DFT results

DFT (PBEsol) predicts that In4NP2As (space group No. 8) has a shear modulus (Hill average) of 31.63 GPa, a Young's modulus (Hill average) of 82.92 GPa, a Poisson's ratio (Hill average) of 0.311, a Vickers hardness (empirical estimate) of 4.777 GPa, a longitudinal speed of sound in a polycrystal of 4.586 km/s and a transverse speed of sound in a polycrystal of 2.404 km/s.